First-principles data

P substituting for S in Cs4SSe (R-3m) (1 in 4) was studied in r²SCAN, where its total spin moment m_s of the cell equals 1 Bohr magnetons.

the PtPd₃Cu₃ (101̄1) surface (R3̄) (slab thickness = 11.0 Å) was studied in r²SCAN, where its mean nearest-neighbour distance equals 2.547 Å, its slab thickness between the outermost nuclei equals 10.27 Å and its separation of the closest pair of atoms equals 2.518 Å.